formula; symmetry; case; method; remark; result
Au5InF8; R-3m; -; r²SCAN; -; enthalpy of formation -0.98 eV atom⁻¹
Fe4C2AsSe; P-6m2; -; r²SCAN+rVV10; -; enthalpy of formation 0.31 eV atom⁻¹
GaAl4BAs6; P3m1; -; r²SCAN; -; θD from the mean sound velocity 404.7 K
La2Mn2CGa2; C2/m; -; PET-OMat-S (machine-learned potential); without LO-TO splitting; highest-frequency Γ mode without LO–TO splitting 586 cm⁻¹
cubic KMnCl3; -; -; GW (G₀W₀@HSE06); doubtful: the step to a band edge, which was taken from another method's bands, may not hold here; computed Eg 6.63 eV
C2N2S3; Pnma; at 8 GPa; rev-vdW-DF2; -; directionally averaged hole effective mass (harmonic mean) 1.762 m_0
CH3Cl; P2_1/c; -; rVV10; -; computed Eg 5.10 eV
GeSnO3; Pm-3m; -; GGA-PBEsol; -; optical transition energy (median) 4.518 eV